Compound & Space group & Functional & Result \\
\hline
BaAl2Se4 & I422 & r²SCAN+rVV10 & Al–Se nearest-neighbor distance 2.40 Å; Ba–Se nearest-neighbor distance 3.39 Å \\
Mo$_{14}$VZr & No. 65 & r²SCAN & nearest-neighbour Mo–Mo distance 2.69 Å; V–Mo nearest-neighbor distance 2.74 Å; Zr–Mo nearest-neighbor distance 2.74 Å \\
Al$_3$V$_{12}$Sb & No. 47 & r²SCAN & nearest-neighbour V–V distance 2.29 Å; V–Al nearest-neighbor distance 2.65 Å; V–Sb nearest-neighbor distance 2.73 Å \\
ZnAu$_{12}$Pd$_3$ & No. 123 & r²SCAN & nearest-neighbour Au–Au distance 2.84 Å; Au–Zn nearest-neighbor distance 2.84 Å; Pd–Au nearest-neighbor distance 2.87 Å \\
Bi$_3$Rh$_2$Ca$_3$ & No. 63 & r²SCAN+rVV10 & Rh–Bi nearest-neighbor distance 2.68 Å; Ca–Rh nearest-neighbor distance 3.20 Å; Ca–Bi nearest-neighbor distance 3.25 Å \\
SnGaBr$_5$ & No. 9 & r²SCAN+rVV10 & Ga–Br nearest-neighbor distance 2.31 Å; Sn–Br nearest-neighbor distance 2.56 Å \\
ScMg16Al12 & I-43m & r²SCAN & nearest-neighbour Al–Al distance 2.65 Å; Mg–Al nearest-neighbor distance 2.86 Å; nearest-neighbour Mg–Mg distance 3.02 Å; Sc–Al nearest-neighbor distance 3.17 Å \\
Ca2AuSn & P4/mmm & r²SCAN & Ca–Au nearest-neighbor distance 3.23 Å; Ca–Sn nearest-neighbor distance 3.23 Å \\
PuK$_3$Cs$_2$O$_6$ & No. 12 & r²SCAN+U & Pu–O nearest-neighbor distance 2.01 Å; K–O nearest-neighbor distance 2.63 Å; Cs–O nearest-neighbor distance 2.97 Å \\
CrCu$_5$Cl$_{12}$ & No. 12 & r²SCAN+U+rVV10 & Cu–Cl nearest-neighbor distance 2.29 Å; Cr–Cl nearest-neighbor distance 2.33 Å \\
AlMg$_3$B$_8$ & No. 191 & r²SCAN & nearest-neighbour B–B distance 1.76 Å; Al–B nearest-neighbor distance 2.36 Å; Mg–B nearest-neighbor distance 2.46 Å \\
C$_9$H$_{13}$Cl$_2$N$_3$O & No. 2 & r²SCAN+rVV10 & H–O nearest-neighbor distance 0.98 Å; H–N nearest-neighbor distance 1.04 Å; C–H nearest-neighbor distance 1.08 Å; C–N nearest-neighbor distance 1.33 Å; nearest-neighbour C–C distance 1.37 Å; H–Cl nearest-neighbor distance 2.05 Å \\
Ag$_8$Ca$_3$ & No. 229 & r²SCAN & nearest-neighbour Ag–Ag distance 2.78 Å; Ca–Ag nearest-neighbor distance 3.12 Å \\
Pd$_8$Rh & No. 139 & r²SCAN & nearest-neighbour Pd–Pd distance 2.73 Å; Rh–Pd nearest-neighbor distance 2.74 Å \\
Tl2BaZnF6 & R-3 & r²SCAN & Zn–F nearest-neighbor distance 2.05 Å; Ba–F nearest-neighbor distance 2.58 Å; Tl–F nearest-neighbor distance 2.66 Å \\
Y6InAl2 & Immm & r²SCAN & nearest-neighbour Al–Al distance 2.58 Å; Y–Al nearest-neighbor distance 2.95 Å; Y–In nearest-neighbor distance 3.24 Å \\
EuZrS3 & Pnma & r²SCAN & Zr–S nearest-neighbor distance 2.47 Å; Eu–S nearest-neighbor distance 2.96 Å \\
C$_3$H$_4$N$_4$ & No. 14 & r²SCAN+rVV10 & H–N nearest-neighbor distance 1.02 Å; C–H nearest-neighbor distance 1.08 Å; C–N nearest-neighbor distance 1.32 Å; nearest-neighbour N–N distance 1.32 Å \\
HgCs$_2$F & No. 12 & r²SCAN+rVV10 & Cs–F nearest-neighbor distance 2.82 Å; nearest-neighbour Hg–Hg distance 2.94 Å \\
AlZnLa$_2$ & No. 225 & r²SCAN & La–Al nearest-neighbor distance 3.29 Å; La–Zn nearest-neighbor distance 3.29 Å \\
Sc$_5$LiS$_8$ & No. 216 & r²SCAN & Li–S nearest-neighbor distance 2.45 Å; Sc–S nearest-neighbor distance 2.46 Å \\
KCuGa2Cl8 & P-3 & r²SCAN+rVV10 & Ga–Cl nearest-neighbor distance 2.18 Å; Cu–Cl nearest-neighbor distance 2.50 Å; K–Cl nearest-neighbor distance 3.52 Å \\
Sn$_4$Ag$_4$Y$_3$ & No. 71 & r²SCAN & Ag–Sn nearest-neighbor distance 2.73 Å; Y–Sn nearest-neighbor distance 3.20 Å; Y–Ag nearest-neighbor distance 3.25 Å \\
NbIr & Pmma & r²SCAN & Nb–Ir nearest-neighbor distance 2.76 Å \\
PuBr$_2$Cl$_4$ & No. 12 & r²SCAN+rVV10 & nearest-neighbour Br–Br distance 2.32 Å; Pu–Cl nearest-neighbor distance 2.50 Å \\
Al$_9$Rh$_2$Y$_3$ & No. 71 & r²SCAN & Rh–Al nearest-neighbor distance 2.55 Å; nearest-neighbour Al–Al distance 2.57 Å; Y–Rh nearest-neighbor distance 3.05 Å; Y–Al nearest-neighbor distance 3.11 Å \\
Ga$_4$PtRhSr$_2$ & No. 38 & r²SCAN & Rh–Ga nearest-neighbor distance 2.55 Å; Pt–Ga nearest-neighbor distance 2.59 Å; Sr–Rh nearest-neighbor distance 3.02 Å; Sr–Pt nearest-neighbor distance 3.06 Å \\
Co$_4$YbP$_{12}$ & No. 204 & r²SCAN & Co–P nearest-neighbor distance 2.24 Å; Yb–P nearest-neighbor distance 2.96 Å \\
Tl$_5$PSe$_4$Br$_2$ & No. 38 & r²SCAN+rVV10 & P–Se nearest-neighbor distance 2.21 Å; Tl–Se nearest-neighbor distance 3.17 Å; Tl–Br nearest-neighbor distance 3.22 Å \\
V$_5$Se$_4$S$_4$ & No. 12 & r²SCAN & V–S nearest-neighbor distance 2.39 Å; V–Se nearest-neighbor distance 2.41 Å \\
Ga$_7$Ba$_8$ & No. 198 & r²SCAN & nearest-neighbour Ga–Ga distance 2.62 Å; Ba–Ga nearest-neighbor distance 3.40 Å \\
La$_3$N$_2$Cl$_3$ & No. 63 & r²SCAN+rVV10 & La–N nearest-neighbor distance 2.34 Å; La–Cl nearest-neighbor distance 2.86 Å \\